{"compound": "CsRbPuO₂Br₄", "space_group": "Cm, monoclinic", "method": "GGA-PBEsol", "remark": "doubtful: the cell and its end members may not have kept one structure", "mixing energy relative to Cs₂PuO₂Br₄ and Rb₂PuO₂Br₄ in the C2/m structure [meV atom⁻¹]": 2.886}